Calculated properties

r²SCAN gives Sc2MgHf2 (space group R-3m) a Bader partial charge averaged over Sc sites of 0.80 e, a Bader partial charge averaged over Mg sites of -0.55 e and a Bader partial charge averaged over Hf sites of -0.52 e. r²SCAN gives Ba2Pt3AuGa4 (space group P-4m2) a N(EF) including spin-orbit coupling of 0.53 per eV per atom. r²SCAN gives SrMoO3(SeO3) (space group P-1) a mean atomic volume of 14 Å³/atom. r2SCAN+U predicts that Fr2CoF5 (space group Pmmm) has a Co 3d electron count per atom (filled states) of 6.6, a Co 3d-band center vs. VBM (occupied states) of -4.36 eV, a F 2p electron count per atom (filled states) of 5.7 and a F 2p-band center vs. VBM (occupied states) of -1.91 eV.